The reaction NH3(g) + C2H5* → NH2* + C2H6(g) (exchange with a surface group; the molecule's H atom bonds to the surface group's C atom, and the rest of the molecule stays on the surface) at a surface Ga atom on otherwise clean GaN(11-20) surface (neighbouring N site occupied by H, cell area 1.14 nm²) was studied in r²SCAN+rVV10, where its Bader charge of the reacting Ga atom at the transition state equals 1.63 e, its Bader charge of the reacting C atom at the transition state equals -0.40 e, its Bader charge of the reacting N atom at the transition state equals -1.21 e and its Bader charge of the reacting H atom at the transition state equals 0.38 e.